Computed values

With HSE06, we obtain for the (110) surface of RuCo2GeSi2 in P4mm (4.1 Å film) a DOS near E_F (about ±0.2 eV) of 0.176 states/eV per atom, a degree of spin polarisation around E_F of 7.77 % and a maximum atom-resolved spin moment of 1.421 μB. Calculations on the (001) surface of Ta2W in I4/mmm (9.8 Å film) with mBEEF yield a vacuum work function of 3.95 eV.